{"compound": "orthorhombic Fe2Pt3PdNi2", "space_group": "No. 65", "method": "PBE", "density of states within about 0.4 eV of the Fermi energy [states/eV per atom]": 0.921, "spin polarisation near the Fermi level [%]": -49.35, "maximum site-projected spin moment [μ_B]": 3.220}
{"compound": "ZrTiSe3S", "space_group": "Amm2", "method": "GFN1-xTB (tight binding)", "remark": "doubtful: it relaxed to a cell whose proportions differ from the given one's by over 8%", "density of states within about 0.4 eV of the Fermi energy [states/eV per atom]": 0.832, "frequency of the highest optical mode at Γ in the computed cell [1/cm]": 330.1, "mixing enthalpy with respect to Cmmm ZrTiS4 and Cmmm ZrTiSe4 [meV/atom]": -1.475}